crystal  space group  functional  spectral extent of optical hyperbolicity [eV]  mean interband ε″ (800–2500 nm)
Y2Pd3ZnGe4  P-4m2  r2SCAN  0.00  32
CaAuIn4  Cmcm  r2SCAN  0.00  57
Ca2RhAg  P4/mmm  r2SCAN  0.00  45
HfPdGa2  P4/mmm  r2SCAN  0.00  29
Y2MgZn2  P4/mbm  r2SCAN  0.00  39
CaRuCu  Imma  r2SCAN  0.00  25
La2Zn3GaGe4  P-4m2  r2SCAN  0.16  34
Ca5Pd2Au2  Cmce  r2SCAN  0.00  32
Ca3MgZn3  P2_1/m  r2SCAN  0.00  36
HgCd2In2Br6  P2/m  r²SCAN+rVV10  1.13  6.6
Nb15W  Cmmm  r2SCAN  0.00  14
Ca5AuGa4  P4/mmm  r2SCAN  0.00  23
Ca2Cu3Zn  Fmmm  r2SCAN  0.00  15
LaCuAl11  C2/m  r2SCAN  0.00  94
Mg5Ga4Al4  I4/m  r2SCAN  0.00  59
Ag4In3Sn  Pmm2  r2SCAN  0.00  62